At the DFT (PBEsol) level, Al4Au4Y3Sr (space group Pm) shows a density of states within about 0.4 eV of the Fermi level of 0.565 states/eV per atom and an energy of mixing from SrAuAl and YAuAl in the Pnma structure of 23.46 meV/atom.